First-principles data

When CdHg₂S₅Zn₂ (space group No. 160) (lattice parameters set to CdHg₂Zn₂Se₅ values) is calculated with LDA (remark: doubtful: the gap is so narrow that the bands may be crossed or inverted), the theoretical band gap is 0.04 eV.
When NpS₂ (space group No. 129) is calculated with r²SCAN, the volume is 20.8 Å³/atom.
When CoFe₂Nb₃ (space group No. 123) is calculated with PBEsol, the density of states within about 0.2 eV of the Fermi level is 0.976 states/eV per atom, the spin polarisation near the Fermi level is 50.26 % and the largest spin moment on one atom is 1.194 μB.
When AgCuO₃Sb (space group No. 7) (at 10 GPa) is calculated with SG4, the theoretical band gap is 1.25 eV.
When GeLi₂S₄Sn (space group No. 8) is calculated with PET-OMat-S (machine-learned potential) (remark: without LO-TO splitting), the top optical phonon is 366 cm-1.
We ran optB88-vdW on C5H4N2O3S2 (space group P-1) and found that its theoretical smallest direct gap is 2.317 eV.
When C₃₈H₂₂ (space group No. 14) (at 2 GPa) is calculated with MS1, the mean electron mass is 2.76 m_e.
We ran TASK on K2NiF4-type O₄SnSr₂ (space group No. 139) (at 3 GPa) and found that its hole mass (harmonic mean over directions) is 1.457 m_e and its median energy of the optical transitions is 11.30 eV.
We ran GW (G0W0@r2SCAN) on Al₄As₄SZn (space group No. 160) (-3.6% biaxial (0001) strain at constant perpendicular cell length) and found that its theoretical smallest direct gap is 2.583 eV.
We ran GLLB-SC on Cd₂Mg₃O₈Zn₃ (space group No. 8) (at 12 GPa) and found that its mean electron mass is 0.37 m_e.
We ran r2SCAN+SOC on HfFeSb (space group P63mc) and found that its density of states within about 0.2 eV of the Fermi level is 0.381 states/eV per atom, its largest spin moment on one atom is 1.642 μB and its largest orbital moment on one atom, in size is 0.050 μB.
When Co₄Pd₃ (space group No. 139) is calculated with PET-OMat-S (machine-learned potential) (remark: without LO-TO splitting), the top optical phonon is 249 cm-1.
When Ca2MnBr6 (space group R-3) is calculated with PBEsol+U+SOC, the largest spin moment on one atom is 4.612 μB and the largest orbital moment on one atom, in size is 0.004 μB.
We ran PBEsol on MoRu₂Si₃Zr₃ (space group No. 38) (remark: doubtful: the average over energy may be far from the value at the Fermi level itself, and can even change the other way) and found that its density of states within about 0.2 eV of the Fermi level is 0.351 states/eV per atom.
We ran PBEsol on Ti2Pd2GaSb (space group Ama2) (at 10 GPa) and found that its hole mass (harmonic mean over directions) is 1.019 m_e.
When Bi₂La (space group No. 129) is calculated with SG4 (remark: doubtful: it includes the strain energy of another functional's geometry), the energy of formation is -0.71 eV/atom.